Sr2Na4SeS3 in Cm by PBEsol → D_calc 2.948 g cm⁻³, mean NN distance 2.808 Å, cell parameter a 16.44 Å, lattice parameter b 4.450 Å, lattice constant c 7.711 Å, angle β between the conventional lattice vectors a and c 117.9 degrees
ordered Al₀.₅Ga₀.₅P₀.₅As₀.₅ in I4̄m2 by PBEsol → D_calc 4.841 g cm⁻³, mean NN distance 2.567 Å, cell parameter a 5.173 Å, lattice constant c 10.39 Å, average bond length from Al to its 6 closest atoms 2.578 Å, average bond length from Ga to its 6 closest atoms 2.603 Å
Hf₅ZrFeAs₂ in Amm2 by r2SCAN → D_calc 11.71 g cm⁻³, mean NN distance 2.713 Å, cell parameter a 3.493 Å, lattice parameter b 12.95 Å, lattice constant c 7.459 Å, average bond length from Zr to its 2 closest atoms 2.552 Å
ScBi₂Se₄Cl in C2/m by PBEsol → D_calc 6.783 g cm⁻³, mean NN distance 2.771 Å, cell parameter a 12.69 Å, lattice parameter b 3.961 Å, lattice constant c 8.810 Å, angle β between the conventional lattice vectors a and c 115.8 degrees
CuAg₃Sb₄ in Cm by PBEsol → D_calc 8.623 g cm⁻³, mean NN distance 2.741 Å, cell parameter a 7.932 Å, lattice parameter b 8.217 Å, lattice constant c 5.568 Å, angle β between the conventional lattice vectors a and c 111.9 degrees
MoCl₃Br in Immm by r²SCAN+rVV10 → D_calc 3.872 g cm⁻³, mean NN distance 2.376 Å, cell parameter a 6.632 Å, lattice parameter b 7.977 Å, lattice constant c 9.151 Å, average bond length from Mo to its 7 closest atoms 2.465 Å
CrPdPt2 in P4/mmm by PBEsol → D_calc 15.97 g cm⁻³, mean NN distance 2.721 Å, average bond length from Pt to its 12 closest atoms 2.722 Å, average bond length from Pd to its 12 closest atoms 2.722 Å
ordered NbMo₀.₅W₀.₅B in Pm by r2SCAN → D_calc 10.45 g cm⁻³, mean NN distance 2.262 Å, average bond length from Mo to its 9 closest atoms 2.747 Å, average bond length from W to its 9 closest atoms 2.750 Å
Sb2Ga2STe3Se2 in Cm by r²SCAN+D3(BJ) → D_calc 5.846 g cm⁻³, mean NN distance 2.679 Å, cell parameter a 20.83 Å, lattice parameter b 3.889 Å, lattice constant c 7.028 Å, angle β between the conventional lattice vectors a and c 107.5 degrees
CsTaAs₂O₈ in C2/m by HSE06 → D_calc 4.398 g cm⁻³, mean NN distance 1.822 Å, cell parameter a 8.968 Å, lattice parameter b 5.460 Å, lattice constant c 9.141 Å, angle β between the conventional lattice vectors a and c 93.31 degrees
Zr₂TaTe₆ in C2/m by r²SCAN+D3(BJ) → D_calc 6.901 g cm⁻³, mean NN distance 2.846 Å, cell parameter a 17.85 Å, lattice parameter b 3.862 Å, lattice constant c 8.320 Å, angle β between the conventional lattice vectors a and c 108.7 degrees
Sr₂CaIn₄O₉ in R32 by HSE06 → D_calc 5.884 g cm⁻³, mean NN distance 2.200 Å, cell parameter a 5.743 Å, lattice constant c 24.26 Å, average bond length from Sr to its 3 closest atoms 2.487 Å, average bond length from Ca to its 3 closest atoms 2.262 Å
CaNb2Pt2 in Fmmm by PBEsol → D_calc 10.10 g cm⁻³, mean NN distance 2.725 Å, average bond length from Pt to its 5 closest atoms 2.637 Å
Sc3Ti5N8 in R-3m by r2SCAN → D_calc 4.973 g cm⁻³, mean NN distance 2.145 Å, cell parameter a 6.116 Å, lattice constant c 15.04 Å, average bond length from Ti to its 6 closest atoms 2.142 Å
Pb₂SiO₄ in Pnma by r2SCAN → D_calc 7.808 g cm⁻³, mean NN distance 1.823 Å, cell parameter a 7.456 Å, lattice parameter b 5.522 Å, lattice constant c 10.47 Å, average nearest-neighbor distance for lead atoms 2.290 Å; vs expt.: Pb2SiO4 (monoclinic): density = 7.6 g/cm³ (298 K)
Fr5Cl2I3 in C2/m by HSE06 → D_calc 4.673 g cm⁻³, mean NN distance 3.733 Å, cell parameter a 17.87 Å, lattice parameter b 5.399 Å, lattice constant c 13.29 Å, angle β between the conventional lattice vectors a and c 119.7 degrees
Sr₂CuS₂O in Immm by r2SCAN → D_calc 4.321 g cm⁻³, mean NN distance 2.368 Å, cell parameter a 3.908 Å, lattice parameter b 4.399 Å, lattice constant c 14.26 Å, average nearest-neighbor distance for oxygen atoms 2.199 Å
ordered AgCuCdSn₀.₅Ge₀.₅Se₄ in C2 by PBEsol → D_calc 5.803 g cm⁻³, mean NN distance 2.453 Å, cell parameter a 8.337 Å, lattice parameter b 11.45 Å, lattice constant c 8.341 Å, angle β between the conventional lattice vectors a and c 90.04 degrees
AgCo₄MnTe₇Se in R3m by r2SCAN → D_calc 7.106 g cm⁻³, mean NN distance 2.526 Å, cell parameter a 7.637 Å, lattice constant c 19.02 Å, average bond length from Se to its 4 closest atoms 2.458 Å, average bond length from Te to its 4 closest atoms 2.597 Å
RuCo₂Cu₂Al₅ in Amm2 by r2SCAN → D_calc 6.412 g cm⁻³, mean NN distance 2.509 Å, cell parameter a 2.988 Å, lattice parameter b 4.077 Å, lattice constant c 20.44 Å, average bond length from Co to its 8 closest atoms 2.513 Å
SnPbSi₄CGe₅ in R3 by r2SCAN → D_calc 5.260 g cm⁻³, mean NN distance 2.262 Å, cell parameter a 6.737 Å, lattice constant c 19.60 Å, average bond length from Sn to its 4 closest atoms 2.518 Å, average bond length from Pb to its 4 closest atoms 2.590 Å
CoPd₈ in I4/mmm by PBEsol → D_calc 11.84 g cm⁻³, mean NN distance 2.678 Å, cell parameter a 8.168 Å, lattice constant c 3.828 Å, average bond length from Pd to its 12 closest atoms 2.721 Å
Ta4VPd in Amm2 by r2SCAN → D_calc 14.60 g cm⁻³, mean NN distance 2.706 Å, cell parameter a 3.244 Å, lattice parameter b 4.657 Å, lattice constant c 13.27 Å, average bond length from V to its 8 closest atoms 2.750 Å
FeMn₃Co₂Pt₄ in Amm2 by PBEsol (remark: not the ground state) → D_calc 13.99 g cm⁻³, mean NN distance 2.486 Å, cell parameter a 4.311 Å, lattice parameter b 2.834 Å, lattice constant c 21.73 Å, average bond length from Co to its 12 closest atoms 2.609 Å